Simulation summary

[r²SCAN] Zr₄Co₂In₅ in P2/m: enthalpy of formation = -0.40 eV/atom
[r2SCAN+rVV10] TaNb₃Te₈ in P6̄m2: enthalpy of formation = -0.51 eV/atom
[r²SCAN] chalcopyrite CuBSe2 in I-42d: enthalpy of formation = -0.19 eV/atom
[r²SCAN] MoPd₃Pt₃ in P6₃/m: enthalpy of formation = -0.20 eV/atom
[r2SCANh] BiCu₈In₇Se₈S₈ in C2: enthalpy of formation = -0.59 eV/atom
[r²SCAN] ScMn₆Ge₆ in P6/mmm: enthalpy of formation = -0.29 eV/atom
[r²SCAN] SmY₁₅O₂₄ in C2: enthalpy of formation = -3.86 eV/atom
[r²SCAN] NaNiC₂ in Amm2: enthalpy of formation = 0.31 eV/atom
[r²SCAN] GaRuO₄ in P2/c: enthalpy of formation = -1.45 eV/atom
[r2SCAN+U] Zn₂MnTa₂O₈ in C2/c: enthalpy of formation = -2.60 eV/atom
[r²SCAN] SrGa₂O(BO₃)₂ in Cm: enthalpy of formation = -2.51 eV/atom
[r²SCAN] BaZn₂O₃ in Immm: enthalpy of formation = -2.00 eV/atom
[r²SCAN] DyNiRh in Imma: enthalpy of formation = -0.65 eV/atom
[r2SCAN+rVV10] BaPd₃S₄ in Pm3̄n: enthalpy of formation = -0.85 eV/atom
[r2SCAN+U] VSi2O6 in C2/c: enthalpy of formation = -2.84 eV/atom
[revTPSS] Sc₄CN in P2/m: enthalpy of formation = -0.93 eV/atom